DFT results

With r²SCAN, we obtain for a neutral Ru-on-Ni antisite (Ru_Ni) in Ga₄NiRuY₂ (Amm2, No. 38) (supercell of 32 atoms) a mean outward displacement of first-shell atoms from the defect site of 0.060 Å and a maximum host-atom displacement of 0.118 Å.
Calculations on the (101̄1) 4H-germanium surface (H-passivated thin film, t = 10.9 Å) with HSE06 yield a calculated energy band gap of 1.42 eV.
With r²SCAN, we obtain for Ca₂MgMoO₆ (Fm3̄m, No. 225) a ΔEf of -2.85 eV/atom.
Calculations on Ni₂RhSc₃Sn₃ (P6̄2m, No. 189) with PBEsol yield an elastic modulus C33 of 119.4 GPa, an elastic modulus C44 of 80.01 GPa, a VRH Poisson's ratio of 0.315, a longitudinal sound velocity vl (polycrystalline) of 5.024 km s⁻¹, a vt (polycrystal) of 2.611 km s⁻¹ and an elastic-constant Debye temperature TD of 334.0 K.